Computed values

MnB2 (P6/mmm), neutral H interstitial, 24-atom cell, B-rich
functional: LDA
remark: doubtful: it includes the strain energy of another functional's geometry
formation enthalpy: 1.7 eV